formula, system, functional, remark, shortest Al–O bond length [Å], longest Al-O bond distance [Å], bond length d(Al-H) [Å]
bare alpha-Al₂O₃ (0001), "surface Al atom (bonded to 3 O and H; 0.4 Å above the adsorbate-free surface's top heavy atom) beside intact adsorbed SiHCl3, coverage 0.73 × 10¹⁴ cm⁻²", r²SCAN+rVV10, "at best metastable, as a reacted form is lower; a bond of the surface opens", 1.69, 1.84, 1.69